Calculated properties

compound; space group; method; density ρ [g/cc]; cohesion energy [eV atom⁻¹]
monoclinic AuCu₃K₃F₁₂; No. 15; r2SCAN meta-GGA; 4.34; 3.58